Formula, Space group, System, observed, Theory, Result
silver tantalum tungsten oxide AgTaWO6, "R3, #146", -, -, r2SCAN+rVV10, formation energy per atom -2.27 eV per atom
barium magnesium chromium sulfide Ba17MgCr12S36, "P1, #1", -, -, r2SCAN, calculated bandgap energy 0.92 eV
Li4CaP2, R-3m, -, -, HSE06, calculated direct band gap 2.79 eV
Cd2Zn2Te3Se, "C2, #5", interstitial O (O_{i}), -, r2SCAN+rVV10, binding energy Eb of one inserted O atom 0.50 eV; effective volume of one added oxygen atom 9.5 Å³; difference in total cell magnetic moment (with minus without one interstitial O atom) 0.00 μ_B
Ag2CdSnSe3S, Cm, -, -, HSE06, calculated bandgap energy 0.81 eV
Ag2Ga2SeS3, "C2, #5", -, -, HSE06 with spin-orbit coupling, calculated bandgap energy 2.02 eV
calcium gallium nitride CaGaN, "P4/nmm, #129", -, CaGaN (phase not stated): density = 4.29 g/cm³ (tetragonal), r2SCAN+rVV10, calculated density 4.37 g/cm3; energy relative to competing phases -9 meV per atom; cohesive energy of the solid 4.25 eV per atom; total density of states (TDOS) at EF 0.14 per eV per atom
barium zirconium sulfide Ba6ZrS8, "Fm-3m, #225", -, -, "the study of doping limits (r2SCAN+rVV10, against HSE06's band edges)", "n-type doping limit (E_CBM − EF) 0.171 eV; Fermi-level limit for hole doping, measured upward from the top of the valence band 1.05 eV"
SbSe, "P-3m1, #164", -, -, r2SCAN+D4, shear modulus μ 20 GPa; Young's modulus of elasticity 49 GPa
Ca5Au2, C2/c, (11-1) surface, -, r2SCAN, specific surface energy 0.62 J m-2
calcium rhodium silicide CaRh3Si2, "Imma, #74", (001) face, -, r2SCAN, specific surface energy 1.92 J m-2
strontium orthogermanate (Sr2GeO4), "Pna21, #33", Ga at the Ge position (GaGe), -, the study of a defect in HSE06 (with r2SCAN's lattice and size correction), "HSE06 donor charge transition level below the conduction band minimum 4.05 eV; HSE06 acceptor ionisation energy of the defect, measured from the top of the valence band 1.44 eV; depth of the deepest CTL from the closest band edge (HSE06 hybrid functional) 1.44 eV"